| crystal | symmetry | system | theory | remark | result |
|---|---|---|---|---|---|
| HfTiGe4 | Amm2 | (010) surface, 5.6 Å film | DFT-PBEsol | doubtful: the cells may differ in a second way, such as a distortion that only some of them made, so their differences needn't come from the stated change | surface energy γ 1.83 J m⁻² |
| lead zirconium fluoride (PbZrF6) | - | film with its surfaces parallel to the (110) planes, around 9 angstroms thick, outermost fluorine swapped out for chlorine | DFT (LDA) | - | conduction band minimum below the vacuum level 3.83 eV |